Computed values

1. AgZn2GaS4 (I-42m): r2SCAN+rVV10 magnetic moment 0.00 μB per atom
2. chromium aluminium carbide MAX phase: PBEsol magnetic moment 0.00 μB per atom
3. orthorhombic silicon monotelluride (Pnma, orthorhombic): r2SCAN+D4 magnetic moment 0.00 μB per atom
4. monoclinic AlO$_{6}$Ta$_{2}$ (P2$_{1}$/c, monoclinic): r2SCANh magnetic moment 0.00 μB per atom
5. rhombohedral As$_{2}$Mg$_{2}$O$_{8}$Ra (R$\bar{3}$, rhombohedral): r2SCAN magnetic moment 0.00 μB per atom
6. ZnGeAsP (I212121): r2SCANh magnetic moment 0.00 μB per atom
7. Cu3Mg2O5 (Cmmm): r2SCAN+U magnetic moment 0.00 μB per atom
8. monoclinic OsZr$_{5}$ (C2/m, monoclinic): r2SCAN magnetic moment 0.00 μB per atom
9. copper: PBEsol magnetic moment 0.00 μB per atom
10. ZnZr4N3 (P63/mmc): r2SCAN magnetic moment 0.00 μB per atom
11. NbNiSi2 (P4/nmm): r2SCAN (remark: the magnetic order is undecided) magnetic moment 0.00 μB per atom
12. tetragonal AlRu$_{3}$Si$_{2}$ (P4/mmm, tetragonal): r2SCAN magnetic moment 0.00 μB per atom
13. cubic O$_{6}$Rb$_{2}$TeTi (Fm$\bar{3}$m, cubic): r2SCAN magnetic moment 0.00 μB per atom
14. calcio-olivine (calcium orthosilicate): r2SCAN magnetic moment 0.00 μB per atom
15. cubic Al$_{4}$HfMg (F$\bar{4}$3m, cubic): r2SCAN magnetic moment 0.00 μB per atom
16. tetragonal calcium wolframate (I4$_{1}$/a, tetragonal): r2SCAN+rVV10 magnetic moment 0.00 μB per atom